Task: estimate the HSE06 hybrid DFT result for a substitutional Au impurity at the Zr site in monoclinic zirconia (P2<sub>1</sub>/c) (in its lowest form at each charge) (remark: not checked against measurements).
Answer: double donor level (2+/1+) above E<sub>v</sub> 0.35 eV, linear pressure coefficient of ε(+2/+1) − E<sub>VBM</sub> -6 meV/GPa and d(E<sub>C</sub> − E<sub>T</sub>)/dp, +2/+1 level 3 meV/GPa

Q: What does r²SCAN+rVV10 give for the reaction Ru(dmbd)(CO)3 → C9H9O3Ru* + H* (by C-H scission; Ru(dmbd)(CO)3 = tricarbonyl(2,3-dimethylbutadiene)ruthenium) at a full inhibitor layer of acetic acid (bound by AcOH → C2H3O2* + ½ H2; 7.6 per nm²), less one molecule per cell, on clean Ru(0001) (1.57 nm² cell) (remark: not checked against measurements; a product has no bond to the surface, and might desorb)?
A: The energy of the adsorbed products relative to the separated reactants is 0.54 eV.